First-principles data

Pnma Co2Si(100) on F-43m BN(100); r2SCAN+rVV10 (remark: this method failed a lab check: work of separation); ideal work of separation: 4.53 J m⁻²